r2SCAN+rVV10 predicts that a-C92H8 (density 2.359 g/cm³) (remark: a learned potential made the glass) has a hydrostatic pressure of 0.6 GPa.
r2SCAN+rVV10 predicts that a-Si73C27 (density 2.223 g/cm³) (remark: a learned potential made the glass) has a hydrostatic pressure of -6.5 GPa.
r2SCAN+rVV10 predicts that amorphous C91H9 at 2.639 g/cm³ (remark: a learned potential made the glass) has a hydrostatic pressure of 7.2 GPa.
r2SCAN+rVV10 predicts that amorphous Si59C41 at 2.500 g/cm³ (remark: a learned potential made the glass) has a hydrostatic pressure of -8.4 GPa.
r2SCAN+rVV10 gives a-C35B30N24Si11 (density 2.765 g/cm³) (remark: a learned potential made the glass) a hydrostatic pressure of 4.8 GPa.
r2SCAN+rVV10 predicts that amorphous Si70N13O9H8 at 2.172 g/cm³ (remark: a learned potential made the glass) has a hydrostatic pressure of -2.6 GPa.
r2SCAN+rVV10 gives amorphous C56H33B11 at 2.242 g/cm³ (remark: a learned potential made the glass; the glass is under strong stress) a hydrostatic pressure of 13.1 GPa.
r2SCAN+rVV10 gives amorphous C70H30 at 2.146 g/cm³ (remark: a learned potential made the glass) a hydrostatic pressure of 8.2 GPa.
r2SCAN+rVV10 gives a-B60H8N27Si5 (density 2.475 g/cm³) (remark: a learned potential made the glass) a hydrostatic pressure of 1.9 GPa.
r2SCAN+rVV10 predicts that a-Si64C29O7 (at.%, density 2.610 g/cm³) (remark: a learned potential made the glass) has a hydrostatic pressure of -3.6 GPa.
r2SCAN+rVV10 predicts that amorphous Si85N15 at 2.255 g/cm³ (remark: a learned potential made the glass) has a hydrostatic pressure of -4.1 GPa.
r2SCAN+rVV10 predicts that a-C65H7N11Si17 (density 2.891 g/cm³) (remark: a learned potential made the glass; the alloy has partly unmixed) has a hydrostatic pressure of 7.5 GPa.
r2SCAN+rVV10 predicts that amorphous C57Si32H11 at 2.362 g/cm³ (remark: a learned potential made the glass) has a hydrostatic pressure of -1.8 GPa.
r2SCAN+rVV10 predicts that a-H42Si58 (density 2.048 g/cm³) (remark: a learned potential made the glass) has a hydrostatic pressure of 5.5 GPa.
r2SCAN+rVV10 gives a-Si56C31O6H7 (at.%, density 2.171 g/cm³) (remark: a learned potential made the glass) a hydrostatic pressure of -4.6 GPa.
r2SCAN+rVV10 gives a-B20C38H24N18 (density 3.118 g/cm³) (remark: a learned potential made the glass; the glass is under strong stress) a hydrostatic pressure of 49.7 GPa.
r2SCAN+rVV10 predicts that a-C (density 3.4 g/cm³) (remark: a learned potential made the glass; the glass is under strong stress) has a hydrostatic pressure of 13.0 GPa.
r2SCAN+rVV10 gives a-C84H11Si5 (density 2.723 g/cm³) (remark: a learned potential made the glass) a hydrostatic pressure of 6.9 GPa.
r2SCAN+rVV10 gives a-Si0.1B0.2N0.3H0.4 (density 1.727 g/cm³) (remark: a learned potential made the glass) a hydrostatic pressure of 1.5 GPa.
r2SCAN+rVV10 gives a-C43H26Si31 (density 2.373 g/cm³) (remark: a learned potential made the glass) a hydrostatic pressure of -1.1 GPa.
r2SCAN+rVV10 gives a-C62Si38 (density 2.567 g/cm³) (remark: a learned potential made the glass) a hydrostatic pressure of -5.1 GPa.
r2SCAN+rVV10 gives a-H9Si91 (density 2.272 g/cm³) (remark: a learned potential made the glass) a hydrostatic pressure of 0.7 GPa.
r2SCAN+rVV10 predicts that a-C34H17N19Si30 (density 2.119 g/cm³) (remark: a learned potential made the glass) has a hydrostatic pressure of -1.8 GPa.
r2SCAN+rVV10 predicts that a-C10H8N18Si64 (density 2.535 g/cm³) (remark: a learned potential made the glass) has a hydrostatic pressure of -0.2 GPa.